Simulation summary

With DFT (r2SCAN), we obtain for Zr<sub>3</sub>Ga<sub>3</sub>C(110) (Fd-3m) a γ<sub>surf</sub> of 1.62 J m⁻².
With DFT (r2SCAN), we obtain for Ti<sub>6</sub>VIr<sub>5</sub> (Cmmm) an E<sub>form</sub> of -0.86 eV/atom.
Calculations on PdGeF6 (R-3) with hybrid DFT (HSE06) yield a theoretical lowest direct bandgap of 4.36 eV and a theoretical E<sub>g</sub>^SOC of 4.23 eV.
With DFT (r2SCAN), we obtain for TaMo (Pm-3m) a magnetic moment per atom of 0.00 μ_B/atom.
With DFT (r2SCAN), we obtain for NiCrO4 (Cmcm) a maximum atomic magnetic moment μ<sub>max</sub> of 1.58 μ_B, a volume magnetization μ<sub>0M</sub> of 0.00 T and an energy of the lowest non-ferromagnetic order relative to the ferromagnetic state of -15 meV per magnetic atom.
With r2SCAN+rVV10, we obtain for ordered Mg<sub>0.2</sub>Hg<sub>0.8</sub>Se(100) (I-4) an ionization potential of 5.64 eV.
Calculations on La<sub>4</sub>Sb<sub>3</sub>S (R-3m) with r2SCAN+rVV10 yield a theoretical energy band gap of 0.00 eV.
With r2SCAN+U, we obtain for Zn<sub>2</sub>Ni<sub>11</sub>O<sub>13</sub> (Immm) a magnetic moment per atom of 0.00 μ_B/atom.